Computed values

YInSc2Te2 (P4mm, #99), (001) in-plane biaxial strain of +0.8% by DFT-PBEsol -> mean density of states in a window of roughly ±0.2 eV centred on EF 0.974 states/eV per atom, strain energy 0.553 meV/atom, half-trace of the in-plane stress tensor (compression negative) 0.622 GPa
Sr2IrRuFe2Pb4 (C222, #21) by DFT (LDA) -> magnetic moment per atom 0.43 Bohr magnetons per atom
Rb2Ca2SbBi (P4mm, #99), uniaxial strain ε = -3% along [100] by r²SCAN+D4 -> low-frequency dielectric constant 10.2
L12 Pt3Sn by DFT-r2SCAN -> lattice constant a 4.025 Å, volumetric mass density 17.92 g/cm^3, mean nearest-neighbour (NN) spacing 2.846 Å, minimum first-shell distance around Pt 2.846 Å, first-shell Pt bond distance (max.) 2.846 Å [observed: a = 3.993 Å (ordered Cu3Au type)]
MgFeO4 (Pnc2) by DFT-r2SCAN -> largest atomic spin magnetic moment 2.180 Bohr magnetons
Ti2Rh (I4/mmm, #139), (100) in-plane biaxial strain of +1% by DFT-r2SCAN -> lowest ω_opt(Γ) (< 0 if imaginary) 168.6 cm^-1
RbAsSe3 (Immm) by DFT-PBEsol -> E_f -0.38 eV atom⁻¹
WSe3 (Pm-3m), +1.6% biaxial strain in the (001) plane by vdW-DF-cx -> half-trace of the in-plane stress tensor (compression negative) 2.501 GPa
Ru2IrNi2Al5 (P4mm, #99) by SCAN -> mean density of states in a window of roughly ±0.2 eV centred on EF 0.387 states/eV per atom
HfAlC2 (P4/mmm, #123) by revTPSS -> mean density of states in a window of roughly ±0.2 eV centred on EF 0.594 states/eV per atom, ⟨vF⟩ 4.424 10⁵ m/s
Sc3Se2S (Immm, #71), uniaxial strain ε = +1% along [001] by DFT-r2SCAN -> cell volume per atom 19.6 Å3/atom
NOBrF4 (I4cm, #108), under 3 GPa pressure by PET-OMAD-S+D3(BJ) (machine-learned potential) -> cell volume per atom 13.3 Å3/atom